Computed values

Within r2SCAN, the (112) surface plane of tetragonal beryllium zinc tin arsenide (BeZnSn2As4) (I-4) (remark: may be polar) is found to have a specific surface energy of 0.8 J/m².
The (21-34) surface of LiAsSe2 (R-3m) was studied in r2SCAN+rVV10, where its specific surface energy equals 0.3 J/m².
Within r2SCAN, the (01-18) surface plane of rhombohedral calcium lutetium hafnium nitride (CaLuHf2N4) (R-3m) is found to have a specific surface energy of 1.4 J/m².
orthorhombic Co1 Sb1 Te1(001) surface (Pca2_1) (spin polarization neglected) was studied in r2SCAN, where its specific surface energy equals 0.8 J/m².